DFT results

| Compound | Symmetry | Case | Theory | Result |
|---|---|---|---|---|
| cubic zirconium pyrophosphate | Pa-3 | N$_{O}$ center (next to 2 P), 1-in-28 replacement | SevenNet-0 (machine-learned potential) | substitution energy 4.32 eV |
| matlockite-type barium hydride chloride (100) | - | thickness t = 10.9 Å | PBE | electron affinity 1.19 eV |
| Ni6CuAgAl8 | Cmmm | - | MACE-MPA-0 (machine-learned potential) | formation energy -0.51 eV/atom |
| Bi$_{8}$TeSe$_{5}$ | P2/m | - | PET-OMAD-S+D3(BJ) (machine-learned potential) | elastic Debye temperature 139.1 K |
| W$_{3}$Ge$_{2}$Si$_{4}$ (001) | C2/m | thickness t = 9.0 Å | PBEsol | surface energy 2.91 J/m2 |
| Ga$_{4}$AlAs$_{5}$ (11-20) | Cm | thickness t = 4.0 Å | LDA | electron affinity 3.73 eV |
| GaAlPSb (11-20) | R3m | thickness t = 8.3 Å | HSE06@PBE | electron affinity 3.79 eV |
| P$_{4}$Se$_{5}$S | Cm | - | PBE+D3(BJ) | formation energy -0.02 eV/atom |